Crystal  Symmetry  System  Method  Result
Ge1 Si2  Imm2  neutral Cu_{i}, 30 atoms per supercell  GFN1-xTB (tight binding)  calculated width of the largest electronic gap close to EF 0.235 eV; calculated electronic gap between occupied and empty levels 0.000 eV
In3Al3SbP2As3  P31m  Ga substituting for Al, 1 in 9  HSE06@PBE  calculated width of the largest electronic gap close to EF 1.572 eV; calculated electronic gap between occupied and empty levels 1.572 eV
O1 S1 Sc2 Se1(11-20) surface  P6_3mc  5.3 Å thick  DFT-LDA  calculated energy band gap 1.42 eV
rutile TiO2  -  neutral V_{Ti}, 24 atoms per supercell  DFT (PBEsol)  total spin moment per cell 3.994 Bohr magnetons; largest local spin magnetic moment μ_spin 0.568 Bohr magnetons
ordered In0.25Ga0.5Al0.25Sb  R3m  -  PET-OMat-S (machine-learned potential)  atomic volume 31.7 Å³/atom
Br2 I1 Tl3(11-20) surface  P-6m2  9.1 Å thick  HSE03  calculated minimum direct energy gap 2.861 eV
In1 Sb3 Te6  -  neutral V_{Te} (site 1 of 6) in a sheet, 20-atom supercell, referenced to the pure elements  MACE-MPA-0 (machine-learned potential)  E_f 0.78 eV
In  -  (110) film, about 15 Å thick, with Sb for the outermost In  r2SCAN meta-GGA  average DOS within approximately ±0.2 eV of the Fermi level 0.544 states/eV per atom